Q: What does PBEsol give for tetragonal BaAl2Te4(100) (No. 97) (d_slab = 16.9 Å)?
A: The mean nearest-neighbour distance is 2.760 Å, the extent of the slab's atomic coordinates along the surface normal is 15.67 Å and the closest atom–atom distance is 2.622 Å.

Task: estimate the MACE-MPA-0 (machine-learned potential) result for Li3Sb (Pm-3m).
Answer: formation energy per atom -0.47 eV atom⁻¹